Within r²SCAN on r²SCAN+rVV10 geometries, an O atom (bonded to C, and to Zr of the surface) of intact adsorbed EtCOOH on hydroxylated monoclinic ZrO2(-111), with 4.5 bridging OH per nm² (coverage 0.75 per nm²) (remark: at best metastable, as a reacted form is lower; a bond of the surface opens) is found to have an atoms-in-molecules (AIM) charge on O in the ground state of -1.27 e, a q_Bader(O) with the core hole (hole charge included) of -0.73 e and an adsorbate Bader electron gain in the core-hole state (overstates charge transfer) of 0.15. An O atom (bonded to C, and to Ga of the surface) of intact adsorbed HCOOH on bare GaAs(110) (coverage 0.74 per nm²) was studied in r²SCAN on r²SCAN+rVV10 geometries (remark: less sure, as electrons probably drifted into a level that the hole pulls down), where its q_Bader(O) with the core hole (hole charge included) equals -0.75 e and its adsorbate Bader electron gain in the core-hole state (overstates charge transfer) equals 0.40. Within r2SCAN, La on Zr's site next to a vacancy of O in HfZrO4 (Pc) (polar orthorhombic phase, Hf and Zr in alternate (001) planes, charge -1, on the O site with 2 Zr at 2.04 to 2.16 Å and 1 Hf at 2.13 Å) (remark: the vacancy's electrons may be shared out unevenly) is found to have an O Bader charge (one atom, 3.7 Å from the defect center) of -1.36 e. Within r²SCAN on r²SCAN+rVV10 geometries, a surface O atom (bonded to 2 Ru, and to Ti of the adsorbate; 0.4 Å above the adsorbate-free surface's top heavy atom) beside intact adsorbed TiF4 on Ru(0001), with a quarter layer of O in hcp hollows (2×2) (coverage 0.99 per nm²) (remark: a bond of the surface opens) is found to have an atoms-in-molecules (AIM) charge on O in the ground state of -1.02 e and a q_Bader(O) with the core hole (hole charge included) of -0.71 e. Within r²SCAN on r²SCAN+rVV10 geometries, an O atom (in O2; bonded to O, and to Si of the surface; accepting an H bond from N) of reacted O3 (split into H2NO (with NH2 from the slab, with no bond to the surface) and O2 (on Si)) on β-Si3N4(10-10) termination carrying 4.5 NH2 + 4.5 NH per nm² (θ = 0.76 nm⁻²) (remark: other products may be lower; less sure, as electrons probably drifted into a level that the hole pulls down) is found to have a q_Bader(O) with the core hole (hole charge included) of -0.47 e and an adsorbate Bader electron gain in the core-hole state (overstates charge transfer) of 0.41. Within r2SCAN, a Cr atom occupying a Ti lattice site in rutile titanium(IV) oxide (charge +2, atom: O with 1 Cr at 1.69 Å and 2 Ti at 2.16 to 2.22 Å, 1.7 Å from the defect) is found to have a QTAIM atomic charge of O in the ground state of -0.89 e and a shift in the QTAIM atomic charge of O from its value in the defect-free crystal of 0.28 e. Within r2SCAN, a Be atom occupying a Ga lattice site neighboring an Al atom occupying a Ga lattice site in β-gallium sesquioxide (charge -1, on the Ga site with 6 O at 1.94 to 2.07 Å and the Ga site with 4 O at 1.84 to 1.87 Å, atom: O with 1 Be at 1.84 Å, 2 Ga at 1.98 to 2.07 Å and 1 Al at 1.99 Å, 1.8 Å from the defect) is found to have a QTAIM atomic charge of O in the ground state of -1.48 e and a shift in the QTAIM atomic charge of O from its value in the defect-free crystal of -0.17 e. O_Sb at the (111) intrinsic stacking fault in indium monoantimonide (F-43m, cubic) (charge state +1) was studied in r²SCAN (VASP), where its Q_Bader(O), site nearest the fault plane equals -1.1 e, its d_min(O–In) at the site closest to the fault plane equals 2.218 angstrom, its distance of the O atom from its nominal position when occupying the site nearest the fault plane equals 0.70 angstrom, its oxygen Bader net charge away from the fault (bulk-like site) equals -1.1 e, its shortest nearest-neighbour distance d(O–In) at a site remote from the fault equals 2.221 angstrom and its distance of the O atom from its ideal site in the bulk-like region far from the fault equals 0.63 angstrom. An O atom (in NO; bonded to N, and to Si of the surface) of reacted NO (turned into CH3NO (with CH3 from the slab, on Si)) on amorphous SiO2 with 4.1 Si-CH3 per nm² (coverage 0.69 per nm²) was studied in r²SCAN on r²SCAN+rVV10 geometries (remark: one small patch, and a learned potential made the glass; other products may be lower), where its atoms-in-molecules (AIM) charge on O in the ground state equals -0.98 e, its q_Bader(O) with the core hole (hole charge included) equals -0.57 e, its site-resolved O spin moment in the electronic ground state equals 0.12 μ_B, its spin magnetic moment localised on the oxygen site with the core-level vacancy present equals 0.04 μ_B and its adsorbate Bader electron gain in the core-hole state (overstates charge transfer) equals 0.39. A surface O atom (bonded to Hf, and to Ge of the adsorbate; accepting an H bond from O; level with the adsorbate-free surface's top heavy atom) beside reacted GeCl4 (split into Cl3Ge (on O) and Cl (on Hf)) on a-HfO2 functionalized with OH at 6.7 groups/nm² (θ = 0.84 nm⁻²) was studied in r²SCAN on r²SCAN+rVV10 geometries (remark: one small patch, and a learned potential made the glass; other products may be lower), where its atoms-in-molecules (AIM) charge on O in the ground state equals -1.26 e and its q_Bader(O) with the core hole (hole charge included) equals -0.76 e. A Zr atom occupying a La lattice site neighboring an Al atom occupying a La lattice site in A-type lanthanum sesquioxide (charge state +1) was studied in r2SCAN, where its O Bader charge (one atom, 3.8 Å from the defect center) equals -1.40 e, its La Bader charge (one atom, 4.2 Å from the defect center) equals 2.09 e, its q_Bader(O) averaged over 2 atoms 4.4 Å from the defect center equals -1.38 e, its La Bader charge (one atom, 4.9 Å from the defect center) equals 2.09 e and its O Bader charge (one atom, 5.3 Å from the defect center) equals -1.40 e. An O atom (bonded to 2 Hf at 2.11 to 2.33 Å, 1 Zr at 2.21 Å and 1 La at 2.36 Å; bonded to the added La; 4.1 Å into the orthorhombic Hf0.5Zr0.5O2 from the electrode's outer plane that the polarization points away from) at La on Zr's site (2.9 Å into the orthorhombic Hf0.5Zr0.5O2 from the electrode's outer plane that the polarization points away from) in a stack of orthorhombic Hf0.5Zr0.5O2 sandwiched between two TiN(111) electrodes with 5.6 extra O/nm² was studied in r2SCAN (remark: one small model of the interface; the oxide has a head-to-head domain wall), where its oxygen net charge from Bader partitioning of the ground-state density equals -1.37 e and its electron gain on the core-hole atom in bands within about 1 eV of the Fermi level equals 0.00. Within r2SCAN, a Ti atom occupying a Hf lattice site neighboring a B atom occupying a Si lattice site in hafnon (hafnium(IV) silicate) (charge state -1) is found to have a q_Bader(O) averaged over 2 atoms 1.2 Å from the defect center of -1.33 e, a q_Bader(O) averaged over 2 atoms 2.4 Å from the defect center of -1.45 e, a q_Bader(O) averaged over 2 atoms 2.6 Å from the defect center of -1.43 e, a q_Bader(O) averaged over 2 atoms 2.8 Å from the defect center of -1.45 e, a q_Bader(O) averaged over 2 atoms 3.9 Å from the defect center of -1.48 e and a Hf Bader charge (one atom, 4.2 Å from the defect center) of 2.73 e. A surface O atom (bonded to Ga and In, and to Sn of the adsorbate; 1.2 Å below the adsorbate-free surface's top heavy atom) beside the adsorbed product of the step O-SnMe3* + H2O → O-SnMe2(OH)* + CH4 (earlier: SnMe4 binds at O-H and loses Me as CH4) on a-InGaZnO4 functionalized with OH at 6.9 groups/nm² (θ = 0.86 nm⁻²) was studied in r²SCAN on r²SCAN+rVV10 geometries (remark: one small patch, and a learned potential made the glass; the surface is metastable, as it has a lower form; the product may have lower forms), where its atoms-in-molecules (AIM) charge on O in the ground state equals -1.28 e and its q_Bader(O) with the core hole (hole charge included) equals -0.79 e. Within r2SCAN, a Li atom occupying a Be lattice site neighboring a B atom occupying a Be lattice site in wurtzite beryllium monoxide (P6_3mc, hexagonal) (charge state 0) is found to have an O Bader charge (one atom, 1.0 Å from the defect center) of -1.66 e, a q_Bader(O) averaged over 2 atoms 2.0 Å from the defect center of -1.69 e, a q_Bader(O) averaged over 2 atoms 2.3 Å from the defect center of -1.69 e, a q_Bader(Be) averaged over 2 atoms 2.3 Å from the defect center of 1.72 e, a Be Bader charge (one atom, 2.4 Å from the defect center) of 1.72 e and an O Bader charge (one atom, 2.8 Å from the defect center) of -1.69 e. Within r²SCAN on r²SCAN+rVV10 geometries, a surface O atom (bonded to 2 H and Ga; donating 2 H bonds to O; level with the adsorbate-free surface's top heavy atom) beside reacted hexafluoroacetylacetone (enol) (split into C5HF6O2 (with no bond to the surface) and H (on O)) on GaN(0001), with OH on three in four of the top Ga atoms and H2O on the rest (coverage 0.95 per nm²) (remark: the slab has an unscreened polarization field; the surface is metastable, as it has a lower form; other products may be lower) is found to have an atoms-in-molecules (AIM) charge on O in the ground state of -1.36 e and a q_Bader(O) with the core hole (hole charge included) of -0.83 e. Within r2SCAN, an O atom (bonded to 2 Hf at 2.01 to 2.02 Å and 1 Ti at 2.11 Å; 2.9 Å from the defect's centre; 2.1 Å into the monoclinic HfO2(001) from the electrode's outer plane) at interstitial B (0.6 Å outside the electrode's outer plane) in a stack of monoclinic HfO2(001) between Ti3AlC(001) electrodes (remark: one small model of the interface; the stack's own moments are left out) is found to have an oxygen net charge from Bader partitioning of the ground-state density of -1.34 e and an electron gain on the core-hole atom in bands within about 1 eV of the Fermi level of -0.01. Within r2SCAN, an O atom (bonded to 3 Al at 1.77 to 2.11 Å; 2.1 Å from the defect's centre; 3.4 Å into the amorphous Al2O3 from the electrode's outer plane) at an O vacancy (2.0 Å into the amorphous Al2O3 from the electrode's outer plane) in a stack of TaN(001)/a-Al2O3/TaN(001) stack with 4.8 extra O atoms per nm² (remark: one small model of the interface; the stack has a lower, rebuilt form; includes a wider rearrangement of the stack) is found to have an oxygen net charge from Bader partitioning of the ground-state density of -1.72 e and an electron gain on the core-hole atom in bands within about 1 eV of the Fermi level of 0.00. A Si atom occupying an Y lattice site neighboring an Al atom occupying an Y lattice site in cubic yttrium sesquioxide (Ia-3, cubic) (charge +1, on the Y site with 6 O at 2.28 Å and the Y site with 6 O at 2.25 to 2.33 Å, atom: O with 1 Si at 1.66 Å and 2 Y at 2.42 to 2.47 Å, 1.7 Å from the defect) was studied in r2SCAN, where its QTAIM atomic charge of O in the ground state equals -1.58 e and its shift in the QTAIM atomic charge of O from its value in the defect-free crystal equals -0.11 e. An O atom (in a molecule with no bond to the surface; bonded to C; accepting an H bond from O) of intact adsorbed CF3COOH on OH/H-terminated Si(100)-(2×1) (one of each per dimer, all OH on the same side of the dimer row) (θ = 0.85 nm⁻²) was studied in r²SCAN on r²SCAN+rVV10 geometries (remark: the surface is metastable, as it has a lower form; at best metastable, as a reacted form is lower), where its atoms-in-molecules (AIM) charge on O in the ground state equals -1.21 e. A surface O atom (bonded to H and Zn, and to Hf of the adsorbate; donating an H bond to O; 0.6 Å above the adsorbate-free surface's top heavy atom) beside the adsorbed product of the step O-H* + Hf(NMe2)4 → O-Hf(NMe2)3* + HNMe2 on hydroxylated wurtzite ZnO(0001) with a bridging OH density of 5.6 × 10¹⁴ cm⁻² (θ = 0.92 nm⁻²) was studied in r²SCAN on r²SCAN+rVV10 geometries (remark: the slab has an unscreened polarization field; the product may have lower forms), where its atoms-in-molecules (AIM) charge on O in the ground state equals -1.33 e and its q_Bader(O) with the core hole (hole charge included) equals -0.83 e. Within r2SCAN, a H interstitial neighboring a vacant Zr site in zircon-type ZrSiO4 (charge state -3) is found to have an O Bader charge (one atom, 1.5 Å from the defect center) of -1.50 e, a q_Bader(O) averaged over 2 atoms 2.2 Å from the defect center of -1.47 e, an O Bader charge (one atom, 2.4 Å from the defect center) of -1.47 e, a q_Bader(O) averaged over 2 atoms 2.5 Å from the defect center of -1.45 e, an O Bader charge (one atom, 2.8 Å from the defect center) of -1.44 e and a Si Bader charge (one atom, 2.8 Å from the defect center) of 3.19 e. An O atom (bonded to H and Si, and to Ir of the surface) of intact adsorbed SiMe3(OH) on pristine Ir(111) (θ = 0.98 nm⁻²) was studied in r²SCAN on r²SCAN+rVV10 geometries, where its atoms-in-molecules (AIM) charge on O in the ground state equals -1.40 e, its q_Bader(O) with the core hole (hole charge included) equals -0.95 e and its adsorbate Bader electron gain in the core-hole state (overstates charge transfer) equals 0.39. Within r2SCAN, a Zr atom occupying an In lattice site neighboring a Mg atom occupying an In lattice site in bixbyite diindium trioxide (q = 0, In sites with In–O = 2.18 Å (×6) and In–O = 2.13–2.23 Å (×6), respectively) is found to have a q_Bader(O) averaged over 2 atoms 1.4 Å from the defect center of -1.35 e, an O Bader charge (one atom, 2.5 Å from the defect center) of -1.33 e, a q_Bader(O) averaged over 2 atoms 2.8 Å from the defect center of -1.33 e, an O Bader charge (one atom, 2.9 Å from the defect center) of -1.32 e, an In Bader charge (one atom, 2.9 Å from the defect center) of 1.93 e and an O Bader charge (one atom, 3.1 Å from the defect center) of -1.32 e. A surface O atom (bonded to Si, and to Ti of the adsorbate; level with the adsorbate-free surface's top heavy atom) beside the adsorbed product of the step O-H* + Ti(NMe2)4 → O-Ti(NMe2)3* + HNMe2 on Si0.5Ge0.5(100) with OH and H coadsorbed at the Si and Ge sites, respectively, of every dimer, on alternate sides of the row (θ = 0.82 nm⁻²) was studied in r²SCAN on r²SCAN+rVV10 geometries (remark: one random arrangement of the alloy; the product may have lower forms), where its atoms-in-molecules (AIM) charge on O in the ground state equals -1.48 e and its q_Bader(O) with the core hole (hole charge included) equals -0.88 e. An O atom (in C4CoO4; bonded to C; O-C 1.14 Å; one of 2 alike) of reacted Co2(CO)8 (split into 2 × C4CoO4 (on Cu)) on pristine Cu(111) (θ = 1.14 nm⁻²) was studied in r²SCAN on r²SCAN+rVV10 geometries (remark: other products may be lower; a charge-transfer final state, so the main line may lie higher), where its q_Bader(O) with the core hole (hole charge included) equals -0.70 e and its adsorbate Bader electron gain in the core-hole state (overstates charge transfer) equals 0.89. O on N's site next to O on N's site in h-BN (P63/mmc) (at the measured lattice, charge 0, atom: O with 2 B at 1.36 to 1.40 Å, part of the defect) was studied in r2SCAN, where its QTAIM atomic charge of O in the ground state equals -1.59 e. Within r2SCAN, an extra O atom in amorphous Ta50N32O18 (in one cell, at the most stable site, with nearby atoms Ta 2.05, Ta 2.12, Ta 2.14, Ta 2.21 Å away) (remark: a most stable site has a host atom moved to another place, and a lower one may have been missed; a learned potential made the glass) is found to have an AIM charge of O of -1.30 e, an approximate partial atomic volume of oxygen of 3.1 Å³ and a largest displacement magnitude among host atoms (on N) of 2.83 angstrom. A surface O atom (bonded to 4 Mg, and to Si of the adsorbate; 0.7 Å above the adsorbate-free surface's top heavy atom) beside the adsorbed product of the step Si2Cl6 → SiCl3* + SiCl3* (SiCl3 = trichlorosilyl) on clean MgO(100) (θ = 0.71 nm⁻²) was studied in r²SCAN on r²SCAN+rVV10 geometries (remark: the product may have lower forms), where its atoms-in-molecules (AIM) charge on O in the ground state equals -1.67 e and its q_Bader(O) with the core hole (hole charge included) equals -0.98 e.